Q: What does r2SCAN meta-GGA give for the (100) face of tetragonal MgMo<sub>2</sub>Si<sub>2</sub> in P4/mbm (terminated by a half layer of Mg over Si)?
A: The tensile surface stress τ averaged over in-plane directions is 2.6 N/m.

Q: What does r2SCAN with HSE06 band edges give for a C<sub>Si</sub> center in beta-Si<sub>3</sub>N<sub>4</sub>?
A: The number of unpaired electrons in the +1 charge state is 1, the number of unpaired electrons in the 0 charge state is 0.00, the number of unpaired electrons in the -1 charge state is 1 and the number of unpaired electrons in the -2 charge state is 0.00.